Calculated properties

Within DFT-PBEsol, Sr2BiTaO6 (strontium bismuth tantalum oxide) (space group #38) (remark: doubtful) is found to have a conduction-band effective mass of 1.60 m_e. Within MACE-MPA-0 (machine-learned potential), SrInAlSe4 (space group P4/nbm) is found to have a volume per atom of 29.8 Å3/atom. Within MACE-MPA-0 (machine-learned potential), Sr3MnN3 (strontium manganese nitride) (space group #63) is found to have a bulk modulus B0 of 62 GPa. TiV2W intermetallic (space group #71) was studied in DFT-PBEsol (remark: without LO-TO splitting), where its maximum zone-center phonon frequency (no LO-TO splitting) equals 289 cm⁻¹. NaCaIrH6 (sodium calcium iridium hydride) (space group #119) was studied in DFT-HSE06, where its theoretical bandgap equals 4.80 eV. Zr4SnS10 (zirconium tin sulfide) (space group #12) was studied in DFT (LDA) (remark: doubtful: it includes the strain energy of another functional's geometry), where its enthalpy of formation equals -1.50 eV/atom. Within mTASK, LuAlCl6 (lutetium aluminum chloride) (space group #5) (remark: doubtful) is found to have a conduction-band effective mass of 1.46 m_e. Within MACE-MPA-0 (machine-learned potential), Co5PdGe3 (cobalt palladium germanide) (space group #38) is found to have an enthalpy of formation of -0.12 eV/atom. BiNa2S2ScSe2 (space group #10) (ε_biax = +1% in the (001) plane) was studied in v2-sregTM, where its E_onset (α = 10 μm⁻¹) equals 2.472 eV, its R(589 nm) equals 30.18 %, its real part of the complex refractive index at 589 nm equals 3.438, its extinction coefficient at 589 nm equals 0.013, its real part of the complex refractive index at 193 nm equals 1.053 and its extinction coefficient at 193 nm equals 1.412. CoTiAl6 (space group P-6m2) was studied in DFT-r2SCAN, where its density of electronic states g(E) within roughly 0.2 eV on either side of the Fermi level equals 0.402 states/eV per atom. LiCuAg3Zn4 intermetallic (space group #44) (ε_biax = +0.5% in the (010) plane) was studied in DFT-HSE06, where its volume per atom equals 15.3 Å3/atom. Within DFT-r2SCAN, PdPtCu2O4 (space group P2/m) is found to have a volume per atom of 11.1 Å3/atom. Within SOGGA, MoS7Sn3Te (space group #156) (remark: doubtful: it includes the strain energy of another functional's geometry) is found to have an enthalpy of formation of -0.35 eV/atom. Within DFT-HSE06, BeCu2GeS4 (space group #5) is found to have an a-axis length of 7.422 Å, a lattice parameter b of 10.05 Å, a c-axis length of 5.248 Å, a mass density of 4.047 g/cm³ and a mean nearest-neighbour distance of 2.177 Å. Within MS-B86bl, TaTiIr10 intermetallic (space group #47) (ε_biax = +1% in the (001) plane) is found to have a density of electronic states g(E) within roughly 0.4 eV on either side of the Fermi level of 0.759 states/eV per atom. Ga2Se2Te (space group I41md) (-0.5% biaxial strain in the (100) plane) was studied in DD-PBE0, where its theoretical bandgap equals 2.60 eV. Within N12, chalcopyrite zinc silicon phosphide (space group #122) (ε_biax = -0.8% in the (110) plane) is found to have a volume per atom of 18.2 Å3/atom. WCu3Al2 intermetallic (space group #194) was studied in EAM (force field) (remark: doubtful: it relaxed to a cell whose proportions differ from the given one's by over 8%; without LO-TO splitting), where its maximum zone-center phonon frequency (no LO-TO splitting) equals 285 cm⁻¹. Within DFT-HSE06, ZrFe5B2 (zirconium iron boride) (space group #71) (ferromagnetic order) is found to have a magnetization M of 1.49 μB/atom. Within PET-OMat-S (machine-learned potential), Y2Mn2Ga2B (yttrium manganese gallium boride) (space group #12) (remark: without LO-TO splitting) is found to have a maximum zone-center phonon frequency (no LO-TO splitting) of 553 cm⁻¹. Pt2Pb3 intermetallic (space group #164) was studied in DFT-HSE06 (remark: without LO-TO splitting), where its maximum zone-center phonon frequency (no LO-TO splitting) equals 119 cm⁻¹. Within PBEsol+SOC, Cd2CuC10N4O8H14Cl4 (space group #2) is found to have a magnetization M of 0.02 μB/atom. Within DFT (LDA), Sr2MgTe3 (space group P-3m1) (P3m1 order with 33% unlike pairs) is found to have a theoretical bandgap of 1.64 eV. Within MACE-MPA-0 (machine-learned potential), MgHf4N5 (magnesium hafnium nitride) (space group #87) is found to have a bulk modulus B0 of 239 GPa.